Relaxed structures from a DFT study of a Ga dangling bond (backed by two Sb and one O) near the interface of Al2O3 on Ga-terminated GaSb(001)

They can include metastable forms and reference structures, such as a clean host or a free molecule. Learned potentials proposed many of the starting structures, and made any amorphous part.

A reaction's end (Al62FGa48H2O104Sb40, net moment 1 μB), relaxed in r2SCAN:
257
Lattice="12.2634 0 0 0 12.2634 0 -0.6517 0.1208 28.6474" pbc="T T T"
Ga 0.897 3.009 0.012
O 9.056 8.467 0.032
Ga 2.754 6.545 0.335
Ga 5.926 2.769 0.358
Ga 0.239 8.496 0.367
Ga 7.195 9.1 0.395
Ga 8.475 6.592 0.497
H 7.164 7.513 1.091
Sb 10.74 1.871 1.395
Sb 4.211 1.379 1.739
Sb 4.563 7.969 1.654
Sb 7.949 11.13 1.733
Sb 7.422 4.475 1.813
Sb 1.345 10.571 1.753
Sb 1.61 4.708 1.871
Sb 10.663 7.377 1.919
Ga 11.957 12.246 3.053
Ga 9.178 3.089 3.23
Ga 5.81 6.174 3.197
Ga 9.154 9.239 3.239
Ga 6.005 12.194 3.177
Ga 3 9.211 3.333
Ga 3.013 3.051 3.387
Ga -0.072 6.003 3.482
Sb 1.294 1.504 4.701
Sb 7.545 1.538 4.695
Sb 7.515 7.664 4.698
Sb 1.471 7.669 4.845
Sb 4.493 10.769 4.835
Sb 10.613 10.765 4.808
Sb 10.594 4.537 4.931
Sb 4.492 4.631 4.873
Ga 2.891 0.032 6.282
Ga 9.034 0.027 6.286
Ga 6.082 3.082 6.279
Ga 9.034 6.19 6.307
Ga -0.078 9.242 6.293
Ga 6.039 9.198 6.313
Ga -0.127 2.995 6.4
Ga 2.946 6.133 6.392
Sb 4.476 1.579 7.765
Sb 7.541 4.622 7.844
Sb 10.635 7.717 7.794
Sb 10.549 1.509 7.896
Sb 1.401 4.604 7.892
Sb 4.471 7.695 7.867
Sb 1.381 10.77 7.862
Sb 7.562 10.754 7.859
Ga 5.996 0.069 9.321
Ga 2.982 3.065 9.359
Ga 9.061 3.114 9.395
Ga -0.144 6.186 9.375
Ga 6.004 6.151 9.357
Ga 2.878 9.199 9.367
Ga 9.162 9.247 9.356
Ga -0.174 12.263 9.425
Sb 7.64 7.656 10.786
Sb 4.435 10.777 10.764
Sb 1.39 1.579 10.868
Sb 7.509 1.606 10.93
Sb 4.469 4.626 10.897
Sb 10.583 4.673 10.905
Sb 1.334 7.715 10.985
Sb 10.604 10.746 11.035
Ga 6.053 9.231 12.108
Ga 2.929 12.261 12.335
Ga -0.122 3.156 12.386
Ga 2.911 6.133 12.42
Ga 9.02 0.067 12.487
Ga 6.077 3.225 12.5
Ga 9.067 6.187 12.478
Ga -0.125 9.262 12.664
Sb 4.756 7.567 13.607
Sb 4.297 1.728 13.739
Sb 7.275 10.801 13.793
Sb 10.662 1.599 13.938
Sb 1.292 4.707 14.024
Sb 7.67 4.671 14.135
Sb 1.534 10.838 14.093
Sb 10.397 7.766 14.184
Ga 3.451 9.234 15.061
Ga 2.414 2.679 15.311
Ga 0.158 0.423 15.519
Ga 8.416 9.118 15.48
Ga 9.483 3.308 15.581
Ga 11.754 5.967 15.575
Ga 6.285 6.388 15.627
Ga 5.608 11.58 15.72
H 4.376 0.255 15.816
O 2.401 7.893 16.037
O 4.455 5.706 16.229
O 4.85 9.885 16.166
O 1.335 1.582 16.26
O 6.027 2.876 16.273
O 10.809 4.522 16.337
O 6.985 8.112 16.282
O -0.303 9.461 16.375
F 3.459 3.414 16.652
O 7.058 12.305 16.685
Al 0.895 8.342 16.849
O 9.087 10.287 16.909
O 8.788 2.321 17.012
Al 5.191 4.204 17.009
Al 3.404 6.806 17.044
Al 7.075 1.788 17.098
Al 10.846 10.527 17.15
O 11.465 12.195 17.112
O 0.317 6.706 17.19
O 6.6 5.426 17.328
Al 5.807 8.882 17.453
Al 11.521 4.107 17.908
O 4.26 8.1 17.937
O 11.29 2.405 17.972
Al 7.889 11.195 17.969
O 6.22 10.476 18.253
O 1.593 8.916 18.4
Al 9.709 1.712 18.52
O 0.953 4.248 18.484
O 9.037 6.77 18.477
Al 0.011 0.921 18.598
O 2.724 6.14 18.564
Al 7.409 6.304 18.601
O 4.625 3.816 18.71
O 8.569 0.313 18.802
O 6.45 1.808 18.762
O 4.077 0.446 18.923
Al 0.792 6.035 18.862
O 6.571 7.877 18.907
O 11.138 10.143 18.868
O 1.127 11.71 18.886
O 11.233 5.407 19.07
Al 4.788 2.088 19.208
Al 3.191 8.707 19.169
Al 0.598 10.115 19.219
O 1.486 1.717 19.441
Al 5.156 11.271 19.488
Al 3.691 5.008 19.58
O 8.343 10.052 19.646
Al 2.487 0.221 19.723
Al 10.149 6.576 19.736
O 3.572 10.352 19.695
O 8.849 2.666 19.76
O 10.956 0.981 19.861
Al 1.15 3.335 19.982
Al 7.602 1.253 20.132
O 7.376 5.358 20.146
Al 9.983 9.866 20.13
Al 7.04 8.955 20.183
O 0.771 6.946 20.341
O 10.166 8.195 20.551
O 6.116 0.13 20.671
O 2.592 4.15 20.663
O 4.729 5.925 20.696
O 5.779 10.004 20.777
O 4.16 2.132 20.879
O 3.244 8.244 20.939
O 0.799 9.69 20.87
Al 8.021 3.854 20.997
O -0.095 3.53 21.206
Al 10.237 1.796 21.322
O 6.862 2.558 21.275
O 2.634 11.778 21.427
O 8.804 0.67 21.512
O 10.334 6.03 21.543
Al 6.437 6.101 21.554
Al 3.325 10.087 21.606
O 7.155 7.846 21.673
Al 1.297 7.938 21.675
O 10.498 10.554 21.735
O 9.522 3.438 21.926
Al 3.818 6.837 21.912
Al 5.494 1.812 21.986
Al 10.91 4.468 22.003
Al 3.034 3.092 22.074
Al 6.172 11.238 22.074
O 1.744 1.841 22.237
Al 10.489 7.656 22.187
Al -0.076 10.147 22.329
O 7.28 4.854 22.503
Al 9.198 11.564 22.484
O 7.766 10.482 22.582
O 2.276 6.619 22.718
O -0.247 8.34 22.703
O 11.335 1.577 22.757
Al 1.961 0.26 22.862
O 2.129 9.335 22.853
O 4.633 10.591 22.859
O 5.17 6.544 23.016
O 6.114 0.58 23.135
Al 0.43 2.837 23.089
Al 7.674 8.77 23.145
O 4.49 2.83 23.18
O 1.956 3.935 23.3
O 0.488 11.555 23.308
O 9.278 7.979 23.457
O 11.605 4.282 23.586
O 9.874 12.071 23.988
O 3.28 0.463 24.09
Al 7.811 4.389 24.071
Al 2.063 5.479 24.117
Al 11.582 0.457 24.191
Al 4.235 11.253 24.431
Al 6.932 1.254 24.585
O 8.058 2.688 24.616
O 9.182 5.314 24.63
Al 5.079 5.868 24.632
Al 1.926 9.107 24.565
Al 3.985 2.031 24.655
O 6.894 8.995 24.692
O 0.516 1.782 24.772
Al 9.488 6.995 24.968
O 3.564 5.117 25.073
O 6.451 4.888 25.158
Al 11.329 4.955 25.198
O 2.98 10.326 25.203
O 7.623 12.075 25.202
O 0.8 5.584 25.327
O 2.306 7.566 25.328
O 0.373 9.115 25.421
O 5.449 1.611 25.544
O 11.07 6.767 25.604
Al 9.399 11.979 25.749
O 5.133 7.206 25.771
Al 6.994 10.454 25.833
O 5.347 11.291 25.809
O 11.281 11.816 25.848
O 2.994 2.629 25.928
Al 9.173 2.921 26.136
Al 0.509 7.28 26.052
O 10.735 3.666 26.223
O 8.61 7.815 26.181
Al 1.282 2.31 26.285
Al 6.76 7.784 26.31
Al -0.152 10.433 26.517
O 8.738 10.499 26.494
Al 3.579 7.478 26.589
O 9.185 1.239 26.722
Al 3.17 4.353 26.756
Al 5.16 0.47 26.93
Al 6.561 4.632 26.97
Al 3.009 10.486 26.981
O 6.402 9.29 27.166
O 7.885 3.468 27.267
O 1.4 3.84 27.261
Al 9.277 9.063 27.283
O 1.329 10.945 27.311
O 4.923 3.985 27.44
O 6.961 6.304 27.447
O 3.101 6.027 27.512
O 3.47 8.93 27.488
O 10.989 9.447 27.523
O 3.614 12.089 27.544
O 0.824 1.459 27.806
O 0.68 7.463 27.886
O 6.217 1.289 28.116
Ga 8.094 1.635 28.278
Ga 1.845 12.372 28.645

A reaction's end (Al62FGa48H2O104Sb40, net moment 1 μB), relaxed in r2SCAN:
257
Lattice="12.2634 0 0 0 12.2634 0 -0.6517 0.1208 28.6474" pbc="T T T"
Ga 2.522 0.019 0.001
Ga 0.896 3.024 0.013
O 9.021 8.484 0.034
Ga 6.076 2.758 0.264
Ga 2.757 6.552 0.311
Ga 0.265 8.525 0.353
Ga 7.106 9.057 0.4
Ga 8.48 6.616 0.499
H 7.255 7.52 1.242
Sb 10.832 1.826 1.405
Sb 4.617 7.928 1.627
Sb 4.291 1.443 1.689
Sb 7.939 11.073 1.734
Sb 7.508 4.46 1.782
Sb 1.399 10.585 1.752
Sb 1.654 4.714 1.868
Sb 10.729 7.35 1.888
Ga 12.063 0.031 3.079
Ga 6.038 0.02 3.172
Ga 9.266 3.08 3.203
Ga 5.909 6.147 3.178
Ga 9.297 9.212 3.227
Ga 3.079 9.228 3.304
Ga 3.085 3.07 3.369
Ga -0.005 6.011 3.484
Sb 1.401 1.51 4.724
Sb 7.632 1.546 4.699
Sb 7.588 7.672 4.682
Sb 1.554 7.671 4.835
Sb 4.587 10.758 4.821
Sb 10.699 10.784 4.803
Sb 10.667 4.525 4.925
Sb 4.56 4.637 4.871
Ga 6.136 3.066 6.278
Ga 9.089 6.168 6.293
Ga -0.013 9.233 6.285
Ga 6.091 9.153 6.323
Ga 2.981 12.274 6.277
Ga 9.094 12.267 6.299
Ga -0.069 2.974 6.408
Ga 3.006 6.124 6.402
Sb 4.545 1.554 7.784
Sb 7.601 4.592 7.848
Sb 10.698 7.693 7.783
Sb 10.614 1.479 7.92
Sb 1.46 4.579 7.902
Sb 4.538 7.641 7.919
Sb 1.474 10.737 7.856
Sb 7.601 10.728 7.862
Ga 9.196 9.203 9.338
Ga 3.03 3.032 9.377
Ga 9.078 3.061 9.415
Ga 6.028 6.025 9.407
Ga -0.099 6.152 9.378
Ga 2.919 9.145 9.396
Ga -0.08 12.218 9.41
Ga 6.037 12.289 9.351
Sb 7.672 7.585 10.765
Sb 4.455 10.752 10.815
Sb 1.464 1.526 10.898
Sb 10.622 4.629 10.903
Sb 7.512 1.565 10.987
Sb 4.519 4.487 11.018
Sb 1.387 7.637 11.025
Sb 10.677 10.696 10.987
Ga 6.085 9.154 12.082
Ga -0.079 3.105 12.368
Ga 2.963 12.242 12.433
Ga 9.106 12.285 12.412
Ga 2.926 6.015 12.476
Ga 9.08 6.118 12.464
Ga -0.146 9.16 12.629
Ga 5.969 2.968 12.706
Sb 4.723 7.568 13.631
Sb 7.448 10.673 13.702
Sb 10.656 1.596 13.914
Sb 1.364 4.503 14.104
Sb 7.626 4.622 14.108
Sb 1.46 10.773 14.065
Sb 4.344 1.333 14.242
Sb 10.416 7.685 14.185
Ga 3.431 9.278 15.066
Ga 5.706 11.614 15.421
Ga 0.014 0.278 15.496
Ga 9.439 3.301 15.547
Ga 11.81 5.891 15.505
Ga 8.439 9.035 15.473
Ga 2.274 2.393 15.569
Ga 6.286 6.415 15.567
O 2.403 7.873 16.032
O 4.819 10.056 16.134
O 10.719 4.573 16.326
O 4.486 5.633 16.332
O 6.929 8.139 16.256
O 5.935 2.881 16.352
O -0.351 9.415 16.407
O 1.116 1.324 16.562
O 6.965 12.309 16.649
Al 0.881 8.311 16.828
O 9.013 10.231 16.916
O 8.752 2.307 16.977
F 2.813 3.411 17.034
Al 3.41 6.791 17.037
Al 7.048 1.775 17.099
Al 5.423 4.316 17.138
O 11.28 12.143 17.078
O 0.342 6.656 17.177
Al 10.764 10.459 17.166
O 6.754 5.487 17.325
Al 5.787 8.939 17.419
H 1.683 3.847 17.836
O 11.257 2.445 17.868
Al 11.38 4.143 17.887
O 4.246 8.133 17.9
Al 7.845 11.202 17.933
Al 0.093 0.954 18.338
O 6.208 10.48 18.272
O 0.936 4.174 18.447
O 1.572 8.905 18.383
Al 9.729 1.675 18.474
O 2.702 6.095 18.547
O 9.132 6.779 18.535
Al 7.487 6.375 18.637
O 4.651 3.852 18.699
O 8.542 0.315 18.752
O 6.46 1.839 18.768
O 1.116 11.688 18.772
O 4.089 0.489 18.898
Al 0.809 6.08 18.86
O 6.583 7.908 18.893
O 11.094 10.112 18.877
O 11.318 5.396 19.107
Al 3.182 8.777 19.128
Al 4.8 2.115 19.213
Al 0.558 10.119 19.182
O 1.525 1.697 19.369
Al 5.159 11.316 19.475
Al 2.483 0.151 19.639
Al 3.699 5.015 19.593
O 3.541 10.427 19.632
O 8.887 2.673 19.723
O 8.313 10.072 19.683
O 11.016 1.021 19.751
Al 10.249 6.606 19.794
Al 7.623 1.269 20.115
Al 1.133 3.213 20.085
O 7.387 5.39 20.157
Al 6.995 8.994 20.189
Al 9.951 9.877 20.155
O 0.75 6.997 20.323
O 6.14 0.139 20.647
O 2.557 4.146 20.622
O 10.175 8.218 20.6
O 4.724 5.935 20.692
O 0.787 9.728 20.844
O 5.704 10.024 20.787
O 4.197 2.205 20.884
O 3.259 8.288 20.887
Al 8.038 3.874 20.995
Al 10.287 1.813 21.239
O -0.151 3.544 21.185
O 6.886 2.579 21.252
O 2.631 11.802 21.386
O 8.845 0.687 21.45
Al 6.453 6.118 21.581
O 10.395 6.054 21.579
Al 3.362 10.121 21.593
O 7.144 7.88 21.675
Al 1.301 7.989 21.661
O 10.485 10.588 21.74
O 9.521 3.436 21.91
Al 3.822 6.886 21.886
Al 5.517 1.889 22.007
Al 3.048 3.139 22.079
Al 10.887 4.467 22.052
Al 6.161 11.286 22.078
O 1.736 1.895 22.166
Al 10.5 7.686 22.233
Al -0.09 10.191 22.299
O 7.301 4.861 22.523
Al 9.186 11.61 22.474
O 7.753 10.521 22.569
O 11.36 1.574 22.707
O 2.275 6.644 22.673
O -0.229 8.387 22.707
Al 1.95 0.303 22.808
O 2.16 9.348 22.823
O 4.626 10.648 22.865
O 5.17 6.585 22.988
O 6.13 0.638 23.123
Al 0.426 2.846 23.117
Al 7.669 8.81 23.146
O 4.489 2.88 23.193
O 1.944 3.971 23.277
O 0.493 11.581 23.28
O 9.274 8.019 23.476
O 11.59 4.244 23.614
O 3.257 0.506 24.049
O 9.851 12.129 23.978
Al 7.838 4.4 24.116
Al 2.041 5.524 24.108
Al 11.571 0.477 24.17
Al 4.196 11.289 24.432
Al 1.896 9.128 24.537
Al 6.922 1.284 24.614
O 9.248 5.342 24.576
Al 5.062 5.922 24.608
O 0.521 1.795 24.749
Al 3.976 2.055 24.655
O 8.038 2.7 24.684
O 6.878 9.034 24.684
O 3.553 5.15 25.045
Al 9.472 7.022 24.986
O 6.467 5.009 25.134
Al 11.239 4.942 25.218
O 2.937 10.356 25.186
O 7.609 12.085 25.187
O 0.743 5.608 25.285
O 2.275 7.575 25.283
O 0.349 9.133 25.408
O 5.42 1.617 25.55
O 11.031 6.785 25.667
O 5.088 7.276 25.724
Al 9.382 11.997 25.742
Al 6.973 10.482 25.826
O 5.324 11.31 25.789
O 11.265 11.833 25.822
O 2.974 2.662 25.909
Al 0.478 7.289 26.041
O 10.682 3.627 26.249
O 8.562 7.825 26.183
Al 1.267 2.338 26.279
Al 9.089 2.898 26.343
Al 6.708 7.835 26.305
Al -0.176 10.45 26.508
O 8.725 10.511 26.489
Al 3.542 7.503 26.557
Al 3.171 4.371 26.742
O 9.116 1.168 26.842
Al 5.152 0.467 26.934
Al 6.538 4.752 26.952
Al 2.964 10.501 26.968
O 7.872 3.717 27.25
O 1.381 3.87 27.243
O 6.369 9.34 27.167
Al 9.252 9.07 27.289
O 1.294 10.968 27.307
O 4.924 4.019 27.404
O 3.088 6.048 27.476
O 6.835 6.425 27.492
O 3.425 8.945 27.469
O 10.968 9.467 27.523
O 3.592 12.095 27.526
O 0.841 1.479 27.8
O 0.691 7.488 27.867
O 6.269 1.227 28.096
Ga 8.168 0.887 28.547

A reaction's end (Al62FGa48H2O104Sb40, net moment 1 μB), relaxed in r2SCAN under constraints:
257
Lattice="12.2634 0 0 0 12.2634 0 -0.6517 0.1208 28.6474" pbc="T T T"
Ga 2.505 0.002 0.008
Ga 0.914 3.02 0.015
O 9.07 8.477 0.032
Ga 2.766 6.554 0.323
Ga 5.936 2.776 0.36
Ga 0.254 8.502 0.359
Ga 7.209 9.107 0.402
Ga 8.491 6.597 0.504
H 7.185 7.517 1.101
Sb 10.759 1.867 1.402
Sb 4.58 7.96 1.656
Sb 7.971 11.131 1.741
Sb 4.234 1.372 1.75
Sb 7.44 4.47 1.816
Sb 1.362 10.566 1.758
Sb 1.637 4.714 1.873
Sb 10.684 7.374 1.919
Ga 11.974 12.236 3.068
Ga 9.188 3.072 3.241
Ga 5.824 6.161 3.205
Ga 9.168 9.23 3.248
Ga 6.026 12.171 3.197
Ga 3.014 9.196 3.341
Ga 3.028 3.045 3.393
Ga -0.059 5.991 3.488
Sb 1.317 1.491 4.711
Sb 7.568 1.513 4.715
Sb 7.533 7.643 4.708
Sb 10.632 10.747 4.822
Sb 10.614 4.515 4.941
Sb 4.512 4.615 4.888
Sb 1.491 7.648 4.86
Sb 4.517 10.734 4.854
Ga 6.095 3.049 6.294
Ga 9.043 6.159 6.317
Ga 6.044 9.14 6.346
Ga -0.059 9.223 6.308
Ga 2.919 12.275 6.284
Ga 9.058 12.264 6.317
Ga -0.114 2.966 6.418
Ga 2.963 6.11 6.418
Sb 4.493 1.55 7.791
Sb 10.651 7.686 7.799
Sb 10.585 1.47 7.934
Sb 1.421 4.567 7.913
Sb 7.562 4.576 7.859
Sb 4.496 7.627 7.935
Sb 1.428 10.742 7.865
Sb 7.563 10.72 7.871
Ga 2.998 3.032 9.396
Ga 9.059 3.062 9.423
Ga 5.998 6.019 9.424
Ga -0.132 6.152 9.383
Ga 2.892 9.161 9.399
Ga 9.162 9.206 9.353
Ga -0.102 12.228 9.438
Ga 6.003 12.286 9.352
Sb 7.645 7.584 10.772
Sb 4.43 10.756 10.824
Sb 1.444 1.533 10.927
Sb 10.598 4.63 10.912
Sb 7.497 1.561 10.972
Sb 4.492 4.486 11.031
Sb 1.358 7.653 11.009
Sb 10.653 10.697 10.995
Ga 6.069 9.165 12.084
Ga -0.081 3.139 12.392
Ga 9.099 12.303 12.418
Ga 2.901 6.042 12.468
Ga 9.065 6.129 12.469
Ga 2.966 12.261 12.457
Ga -0.156 9.173 12.64
Ga 5.969 2.963 12.707
Sb 4.709 7.579 13.627
Sb 7.447 10.679 13.696
Sb 10.657 1.606 13.923
Sb 1.366 4.546 14.116
Sb 7.622 4.627 14.108
Sb 1.45 10.784 14.076
Sb 10.405 7.692 14.188
Sb 4.36 1.353 14.259
Ga 3.423 9.285 15.071
Ga 5.709 11.62 15.408
Ga -0.015 0.266 15.525
Ga 2.137 2.287 15.452
Ga 11.802 5.903 15.51
Ga 8.433 9.041 15.465
Ga 9.441 3.313 15.554
Ga 6.28 6.423 15.556
O 2.393 7.874 16.03
O 4.821 10.067 16.128
O 6.926 8.144 16.249
O 5.947 2.887 16.349
O 10.723 4.577 16.333
O 4.501 5.646 16.326
O -0.356 9.418 16.41
O 1.096 1.278 16.632
O 6.967 12.31 16.644
Al 0.874 8.312 16.833
O 9.003 10.222 16.92
O 8.758 2.302 16.973
Al 3.407 6.79 17.028
Al 7.054 1.776 17.094
F 2.739 3.537 17.08
Al 5.434 4.324 17.129
O 11.243 12.139 17.101
O 0.332 6.661 17.187
Al 10.753 10.449 17.178
O 6.769 5.491 17.312
Al 5.782 8.946 17.408
H 1.75 3.87 17.779
O 11.262 2.452 17.881
Al 11.4 4.15 17.892
O 4.245 8.139 17.881
Al 7.841 11.209 17.922
Al 0.102 0.957 18.348
O 6.212 10.479 18.276
O 0.939 4.197 18.445
O 1.568 8.903 18.385
Al 9.739 1.667 18.466
O 9.135 6.825 18.523
O 2.712 6.119 18.556
Al 7.497 6.391 18.616
O 4.669 3.858 18.693
O 8.547 0.309 18.752
O 6.461 1.83 18.763
O 1.111 11.687 18.797
O 4.089 0.488 18.892
Al 0.808 6.078 18.866
O 6.574 7.91 18.889
O 11.096 10.101 18.886
O 11.3 5.399 19.118
Al 3.183 8.764 19.12
Al 4.8 2.117 19.195
Al 0.561 10.115 19.191
O 1.534 1.699 19.39
Al 5.154 11.32 19.465
Al 2.488 0.153 19.646
Al 3.711 5.022 19.582
O 3.547 10.416 19.614
O 8.884 2.667 19.708
O 8.308 10.073 19.701
O 11.018 1.019 19.758
Al 10.237 6.616 19.791
Al 1.148 3.245 20.039
Al 7.63 1.265 20.107
O 7.413 5.398 20.134
Al 6.984 8.998 20.183
Al 9.948 9.876 20.159
O 0.763 6.991 20.336
O 6.146 0.134 20.645
O 2.579 4.147 20.616
O 10.183 8.221 20.609
O 4.743 5.935 20.69
O 5.684 10.023 20.794
O 4.21 2.2 20.871
O 3.281 8.277 20.883
O 0.802 9.724 20.852
Al 8.056 3.87 20.96
Al 10.296 1.807 21.239
O 6.902 2.58 21.247
O -0.106 3.541 21.191
O 2.682 11.789 21.39
O 8.851 0.688 21.455
Al 6.46 6.122 21.551
O 10.401 6.058 21.581
Al 3.424 10.107 21.585
O 7.137 7.883 21.669
Al 1.324 7.994 21.662
O 10.496 10.59 21.741
O 9.544 3.446 21.884
Al 3.842 6.88 21.893
Al 5.531 1.88 21.988
Al 10.918 4.473 22.022
Al 3.061 3.125 22.063
Al 6.177 11.284 22.077
O 1.765 1.873 22.193
Al 10.525 7.686 22.234
Al -0.082 10.193 22.297
O 7.298 4.866 22.489
Al 9.198 11.607 22.474
O 7.765 10.517 22.572
O 11.369 1.581 22.711
O 2.296 6.642 22.679
O -0.209 8.393 22.716
Al 1.991 0.28 22.812
O 2.208 9.34 22.821
O 4.666 10.636 22.889
O 5.183 6.564 23.004
O 6.153 0.635 23.112
Al 0.449 2.843 23.097
Al 7.68 8.802 23.141
O 4.508 2.87 23.181
O 1.969 3.965 23.271
O 0.518 11.578 23.277
O 9.284 8.006 23.467
O 11.618 4.269 23.594
O 9.873 12.124 23.975
O 3.291 0.495 24.062
Al 7.819 4.406 24.065
Al 2.084 5.513 24.097
Al 11.596 0.473 24.165
Al 4.232 11.284 24.448
Al 1.944 9.127 24.534
Al 6.947 1.275 24.589
Al 4 2.055 24.648
O 8.07 2.708 24.612
O 9.194 5.333 24.61
Al 5.093 5.888 24.623
O 6.906 9.016 24.69
O 0.526 1.802 24.756
Al 9.491 7.009 24.972
O 3.578 5.133 25.055
O 6.462 4.905 25.152
Al 11.347 4.97 25.198
O 2.969 10.359 25.198
O 7.63 12.088 25.195
O 0.814 5.607 25.302
O 2.328 7.58 25.292
O 0.396 9.13 25.409
O 5.456 1.622 25.538
O 11.083 6.784 25.586
Al 9.41 11.996 25.739
O 5.146 7.224 25.763
Al 7.002 10.468 25.834
O 5.355 11.307 25.814
O 11.296 11.819 25.815
O 2.999 2.649 25.912
Al 0.524 7.302 26.035
Al 9.181 2.937 26.139
O 10.74 3.688 26.22
O 8.617 7.826 26.185
Al 1.291 2.324 26.28
Al 6.769 7.797 26.317
Al -0.141 10.443 26.507
O 8.753 10.514 26.484
Al 3.588 7.495 26.573
O 9.198 1.251 26.715
Al 3.178 4.368 26.744
Al 5.166 0.484 26.935
Al 6.567 4.644 26.971
Al 3.003 10.502 26.979
O 1.405 3.856 27.247
O 6.415 9.305 27.169
O 7.891 3.481 27.262
Al 9.286 9.079 27.284
O 1.327 10.961 27.316
O 4.928 3.994 27.434
O 6.966 6.315 27.449
O 3.107 6.043 27.491
O 3.473 8.945 27.471
O 11.002 9.455 27.512
O 3.614 12.106 27.535
O 0.84 1.472 27.801
O 0.695 7.474 27.868
O 6.23 1.298 28.112
Ga 8.109 1.634 28.284
